Calculated properties

the gas-phase dissociative electron attachment e⁻ + SOF → SO + F⁻ by PBE0-D3(BJ)//ωB97X-D3(BJ) (remark: not checked against measurements) -> thermodynamic threshold (T = 0 K) 0.40 eV
the gas-phase dissociative ionization e⁻ + ZnMe(OCH2CF3) → Zn(OCH2CF3) + CH3⁺ + 2 e⁻ by ωB97M-V//ωB97X-D3(BJ) (remark: not checked against measurements) -> thermodynamic threshold (T = 0 K) 13.01 eV
the gas-phase dissociative ionization e⁻ + LiH → Li + H⁺ + 2 e⁻ by r2SCAN-D4//ωB97X-D3(BJ) (remark: not checked against measurements) -> thermodynamic threshold (T = 0 K) 15.89 eV
gas-phase dissociative electron attachment e⁻ + Ru(Me-amd)2(CO) → Ru(Me-amd)(CO)⁻ + Me-amd, Me-amd: N,N'-dimethylacetamidinato by PBE0-D3(BJ)//ωB97X-D3(BJ) (remark: not checked against measurements) -> thermodynamic threshold (T = 0 K) 2.57 eV
gas-phase electron-impact dissociative ionization e + Si(O)H<sub>2</sub> → SiH<sub>2</sub>⁺ + O + 2e by PBE0-D3(BJ)//ωB97X-D3(BJ) (remark: not checked against measurements) -> thermodynamic threshold (T = 0 K) 15.08 eV
F⁺ fragment ion production via e⁻ + SF<sub>5</sub>Br → SF<sub>4</sub>Br + F⁺ + 2e⁻ in the gas phase by PBE0-D3(BJ)//ωB97X-D3(BJ) (remark: not checked against measurements; a species has a lower, rearranged form) -> thermodynamic threshold (T = 0 K) 21.52 eV
gas-phase dissociative electron attachment e⁻ + AsMe2(NCO) → AsMe(NCO)⁻ + CH3 by r2SCAN-D4//ωB97X-D3(BJ) (remark: not checked against measurements) -> thermodynamic threshold (T = 0 K) 1.26 eV
gas-phase dissociative ionization e⁻ + InCl3(thf) → InCl3⁺ + THF + 2 e⁻, thf: tetrahydrofuran by B2GP-PLYP-D3(BJ)//ωB97X-D3(BJ) (remark: not checked against measurements) -> thermodynamic threshold (T = 0 K) 12.24 eV
electron-induced heterolytic cleavage CH<sub>2</sub>Cl → CHCl⁺ + H⁻ in the gas phase by ωB97M-V//ωB97X-D3(BJ) (remark: not checked against measurements) -> thermodynamic threshold (T = 0 K) 12.67 eV
the gas-phase dissociative electron attachment e⁻ + SnEt3Cl → SnEt2Cl⁻ + C2H5 by ωB97M-V//ωB97X-D3(BJ) (remark: not checked against measurements) -> thermodynamic threshold (T = 0 K) 0.44 eV
gas-phase electron-impact dissociative ionization e + PBr<sub>2</sub> → PBr⁺ + Br + 2e by CCSD(T)//ωB97X-D3(BJ) (remark: not checked against measurements) -> thermodynamic threshold (T = 0 K) 11.54 eV
gas-phase ion-pair formation e⁻ + SnCl3(NHtBu) → SnCl2(NHtBu)⁺ + Cl⁻ + e⁻ by ωB97M-V//ωB97X-D3(BJ) (remark: not checked against measurements) -> thermodynamic threshold (T = 0 K) 7.69 eV
the gas-phase dissociative electron attachment e⁻ + Ta(NtBu)(NMe2)2 → Ta(NMe2)2 + NtBu⁻ by PBE0-D3(BJ)//ωB97X-D3(BJ) (remark: not checked against measurements) -> thermodynamic threshold (T = 0 K) 5.70 eV
gas-phase dissociative ionization e⁻ + Hf(NMe2)3(NEtMe) → Hf(NMe2)2(NEtMe) + NMe2⁺ + 2 e⁻ by ωB97M-V//ωB97X-D3(BJ) (remark: not checked against measurements; a ground state's spin is unsure; the ion is taken intact, though it has a lower isomer) -> thermodynamic threshold (T = 0 K) 13.01 eV
polar dissociation of gaseous SiF<sub>3</sub>(OCH<sub>2</sub>CF<sub>3</sub>) under electron impact (negative ion: SiF<sub>3</sub>⁻, positive ion: rearranged OCH<sub>2</sub>CF<sub>3</sub>⁺) by PBE0-D3(BJ)//ωB97X-D3(BJ) (remark: not checked against measurements) -> thermodynamic threshold (T = 0 K) 10.74 eV
the gas-phase dissociative electron attachment e⁻ + WCl5(NHMe) → WCl5⁻ + NHMe by PBE0-D3(BJ)//ωB97X-D3(BJ) (remark: not checked against measurements) -> thermodynamic threshold (T = 0 K) -1.10 eV
the gas-phase dissociative ionization e⁻ + ZnF(OH) → Zn(OH) + F⁺ + 2 e⁻ by CCSD(T)//ωB97X-D3(BJ) (remark: not checked against measurements) -> thermodynamic threshold (T = 0 K) 22.70 eV
electron-impact cracking of SiF<sub>2</sub>(OH)<sub>2</sub> gas to SiF<sub>2</sub>(OH)⁺ + OH + 2e⁻ by B2GP-PLYP-D3(BJ)//ωB97X-D3(BJ) (remark: not checked against measurements) -> thermodynamic threshold (T = 0 K) 14.07 eV
electron-induced heterolytic cleavage TaO(NH<sub>2</sub>)<sub>2</sub> → Ta(NH<sub>2</sub>)<sub>2</sub>⁺ + O⁻ in the gas phase by CCSD(T)//ωB97X-D3(BJ) (remark: not checked against measurements; a ground state's spin is unsure) -> thermodynamic threshold (T = 0 K) 13.38 eV
gas-phase dissociative ionization e⁻ + GeMeI3 → GeI3 + CH3⁺ + 2 e⁻ by PBE0-D3(BJ)//ωB97X-D3(BJ) (remark: not checked against measurements) -> thermodynamic threshold (T = 0 K) 12.86 eV
H⁺ fragment ion production via e⁻ + GaHBr<sub>2</sub> → GaBr<sub>2</sub> + H⁺ + 2e⁻ in the gas phase by r2SCAN-D4//ωB97X-D3(BJ) (remark: not checked against measurements) -> thermodynamic threshold (T = 0 K) 16.67 eV
gas-phase dissociative electron attachment e⁻ + TaF4(OiPr) → TaF4 + OiPr⁻ by ωB97M-V//ωB97X-D3(BJ) (remark: not checked against measurements) -> thermodynamic threshold (T = 0 K) 2.97 eV
the gas-phase dissociative ionization e⁻ + TaCl5(AsH3) → TaCl4(AsH3) + Cl⁺ + 2 e⁻ by PBE0-D3(BJ)//ωB97X-D3(BJ) (remark: not checked against measurements) -> thermodynamic threshold (T = 0 K) 16.64 eV
electron-induced heterolytic cleavage HfH<sub>2</sub> → HfH⁺ + H⁻ in the gas phase by ωB97M-V//ωB97X-D3(BJ) (remark: not checked against measurements; spin-contaminated) -> thermodynamic threshold (T = 0 K) 8.90 eV
reaction SbHF(g) + e⁻ → SbH⁻(g) + F(g) by B2GP-PLYP-D3(BJ)//ωB97X-D3(BJ) (remark: not checked against measurements) -> thermodynamic threshold (T = 0 K) 3.01 eV
the gas-phase dissociative ionization e⁻ + HCOCl → HCO + Cl⁺ + 2 e⁻ by PBE0-D3(BJ)//ωB97X-D3(BJ) (remark: not checked against measurements) -> thermodynamic threshold (T = 0 K) 16.56 eV
the gas-phase ion-pair formation e⁻ + Ti(vinyl)(OMe)3 → Ti(OMe)3⁺ + C2H3⁻ + e⁻ by r2SCAN-D4//ωB97X-D3(BJ) (remark: not checked against measurements) -> thermodynamic threshold (T = 0 K) 8.71 eV
gas-phase dissociative electron attachment e⁻ + InF3(OMe2) → InF3⁻ + Me2O by r2SCAN-D4//ωB97X-D3(BJ) (remark: not checked against measurements) -> thermodynamic threshold (T = 0 K) -1.37 eV
gas-phase dissociative ionization e⁻ + Si(iBu)F3 → SiF3 + iBu⁺ (rearranged) + 2 e⁻ by B2GP-PLYP-D3(BJ)//ωB97X-D3(BJ) (remark: not checked against measurements) -> thermodynamic threshold (T = 0 K) 10.60 eV
e + RuFCl3 → F + RuCl3+ + 2e (dissociative ionization, gas phase) by CCSD(T)//ωB97X-D3(BJ) (remark: not checked against measurements; some of this molecule's thresholds have a large triples correction; a ground state's spin is unsure) -> thermodynamic threshold (T = 0 K) 12.69 eV
gas-phase dissociative ionization e⁻ + TiMe3 → TiMe2 + CH3⁺ + 2 e⁻ by r2SCAN-D4//ωB97X-D3(BJ) (remark: not checked against measurements) -> thermodynamic threshold (T = 0 K) 12.79 eV
gas-phase dissociative ionization e⁻ + BMe2(OiPr) → BMe2⁺ + OiPr + 2 e⁻ by B2GP-PLYP-D3(BJ)//ωB97X-D3(BJ) (remark: not checked against measurements) -> thermodynamic threshold (T = 0 K) 11.88 eV